Computed values

Compound	Space group	System	Method	Remark	Result
the intermediate in the aqueous cleavage of the Si-F bond of Si(OH)3-F by NH3	-	3 further explicit waters, etchant at 1 mol/L, associative path; at this point: adduct	B3LYP-D4/C-PCM	-	Si–F_LG distance (LG: leaving group) 1.711 angstrom; new-bond length d(Si–N) 1.934 angstrom; angle subtended at the central atom by the added group and the leaving group 180 deg
non-crystalline In–Ga–Zn oxide with [In]:[Ga]:[Zn] = 2:2:1	-	O atom (bonded to 1 In, 1 Ga and 1 Zn; 3.36 Å from the defect) at interstitial H (charge +1; as a hydroxyl; nearest metals In at 2.6 Å, Ga at 2.6 Å, In at 2.7 Å, Ga at 2.7 Å and Ga at 3.0 Å)	LAK on r2SCAN geometries	such values missed their lab check; a learned potential made the glass	¹⁷O NMR quadrupolar coupling parameter C_Q -3.21 MHz
fragmentation of an isolated Si$_2$H$_5$ molecule into SiH$_2$⁻ and SiH$_3$ upon electron attachment	-	-	r2SCAN-D4//ωB97X-D3(BJ)	not checked against measurements	thermochemical onset at 0 K 1.27 eV
titanium(III) nitride	#225	Ni$_\text{i}$ migration	DFT-r2SCAN	-	QTAIM (Bader) net atomic charge of Ni at the saddle point 0.13 e; Ni magnetic moment at the saddle point 0.0 μ_B; saddle-point relaxation volume 17.2 Å³; d$_{min}$(Ni-N) at the TS 1.77 angstrom; d$_{min}$(Ni-Ti) at the TS 2.03 angstrom
copper	#225	freestanding 0.72-nm-thick (100)-oriented thin film, 4-atomic-layer film with current flowing along [001] at 300 K	PBEsol on rescaled r2SCAN geometries	not checked against measurements	ballistic conductance per unit width G/W 10.4 G₀/nm; ballistic electrical conductance divided by cross-section area 1.13 ×10¹⁵ S/m²; ballistic conductance per unit area normalised by its bulk value 1.01; ratio of electrical conductivity to that of the bulk for a common constant relaxation time 0.932
Cu$_2$O(100) model of the Cu native oxide, with 5.6 bridging OH sites per nm²	-	reaction [C4H9O3P]H* + Hf(NMe2)4 → [C4H9O3P]Hf(NMe2)3* + HNMe2 (Hf(NMe2)4 = tetrakis(dimethylamido)hafnium) at a full inhibitor layer of butylphosphonic acid (bound by BuPO3H2 + OH* → PC4H10O3* + H2O; 5.6 per nm²), 1.43 nm² periodic slab model	rev-vdW-DF2//r2SCAN+rVV10	not checked against measurements; from a constrained structure, not a true saddle	E$_{TS}$ relative to the separated reactants 5.21 eV; E$_{TS}$ − E$_{IS}$, with the adsorbed state as initial state (IS) 5.70 eV
non-crystalline In–Ga–Zn oxide with [In]:[Ga]:[Zn] = 1:3:6	-	Zn atom (bonded to 4 O; 3.90 Å from the defect) at an O vacancy holding one H (charge +1; as H on metal; the missing O was bonded to 2 Ga and 2 Zn; nearest metals Ga at 1.8 Å, Ga at 2.3 Å, Zn at 2.3 Å, Zn at 2.5 Å and Zn at 3.2 Å)	HSE06 on r2SCAN geometries	such values missed their lab check; a learned potential made the glass	C_Q(⁶⁷Zn) -35.5 MHz
4H-SiC (P63mc) with Ga on 2.78% of the C sites (1.3×10²¹ cm⁻³)	-	periodic array of neutral dopants, site beside 4 Si (hexagonal), at the undoped r2SCAN lattice, site symmetry 3m, no spin-orbit coupling	TASK on r2SCAN geometries	not checked against measurements; another form is close in energy, and other methods may prefer it; the valence band edge is ill-defined	calculated mean energy of the third-lowest majority-spin impurity band in the gap (above the valence band edge) 1.09 eV; calculated bottom of the third-lowest majority-spin impurity band in the gap (above the valence band edge) 0.73 eV; calculated top of the third-lowest majority-spin impurity band in the gap (above the valence band edge) 1.37 eV; filling of the third-lowest majority-spin impurity band in the gap 97 %; share on Ga of the third-lowest majority-spin impurity band in the gap 31 %; share on Ga's neighbors of the third-lowest majority-spin impurity band in the gap 24 %